compound	symmetry	system	theory	remark	result
β-Ga2O3	C2/m	Os on Ga's site, charge +1, spin 1, on the Ga site with 6 O at a mean 2.00 Å, about Cs symmetry, nucleus: O with 3 Ga at 1.90 to 2.17 Å and 1 Os at 1.98 Å, 1.98 Å from the atom with the most spin	HSE	-	isotropic ¹⁷O hyperfine coupling a -0.52 MHz; axial ¹⁷O hyperfine coupling b (A∥ = a + 2b) 3.45 MHz; quadrupole coupling eQVzz/h of ¹⁷O -2.55 MHz; field-gradient asymmetry η 0.83; net spin on the atom (in its Voronoi cell) 0.082 electrons; net p spin on the atom (in its PAW sphere) 0.035 electrons
m-zirconium dioxide	-	substitutional tungsten on the zirconium site, charge +1, spin 1/2, about C1 symmetry, nucleus: O with 1 W at 2.09 Å and 3 Zr at 2.20 to 2.32 Å, 2.09 Å from the atom with the most spin	DD-PBE0 on HSE06 geometries	-	isotropic ¹⁷O hyperfine coupling a 0.07 MHz; axial ¹⁷O hyperfine coupling b (A∥ = a + 2b) -5.74 MHz; quadrupole coupling eQVzz/h of ¹⁷O -2.68 MHz; net spin on the atom (in its Voronoi cell) 0.042 electrons
monoclinic HfO2	P21/c	Mg on Hf's site next to S on O's site, charge -1, spin 1/2, on the O site with 3 Hf at a mean 2.08 Å, about C1 symmetry, nucleus: O with 3 Hf at 2.08 to 2.14 Å, 3.0 Å from the atom with the most spin	r2SCAN on HSE06 geometries	this charge is never the stable one; in a test radical the isotropic part was over 25% off the all-electron value	isotropic ¹⁷O hyperfine coupling a -9.32 MHz; axial ¹⁷O hyperfine coupling b (A∥ = a + 2b) -4.48 MHz
sapphire (aluminum oxide)	-	substitutional gallium on the aluminum site complexed with substitutional yttrium on the aluminum site, charge +1, spin 1/2, about C1 symmetry, nucleus: O with 2 Al at 1.86 to 1.94 Å, 1 Ga at 1.94 Å and 1 Y at 2.13 Å, 2.32 Å from the atom with the most spin	DD-PBE0 on HSE06 geometries	-	isotropic ¹⁷O hyperfine coupling a -31.6 MHz; axial ¹⁷O hyperfine coupling b (A∥ = a + 2b) -21.1 MHz; quadrupole coupling eQVzz/h of ¹⁷O 2.86 MHz; net spin on the atom (in its Voronoi cell) 0.118 electrons